Within Boltzmann equation in r2SCAN, Zn2TeO5 in C2/c, #15 is found to have a share of the lattice thermal conductivity that is tunnelling between modes at 300 K by the Boltzmann equation in r2SCAN of 14.45 %, a ratio of the best direction's lattice thermal conductivity to the worst's at 300 K by the Boltzmann equation in r2SCAN of 1.61, a lattice thermal conductivity in its worst direction at 300 K by the Boltzmann equation in r2SCAN of 2.59 W/(m K), a mean width of the phonons, as a share of their frequency, at 300 K by the Boltzmann equation in r2SCAN of 3.04 % and a mean lattice thermal conductivity in r2SCAN at 300 K of 3.4 W/(m K).

hexagonal YPdAl in P-62m was studied in r2SCAN, intrinsic part, bands filled at 300 K, where its spin Hall conductivity in r2SCAN with the spin along its own flow equals 54 ħ/e S/cm and its spin Hall conductivity in r2SCAN equals 314 ħ/e S/cm.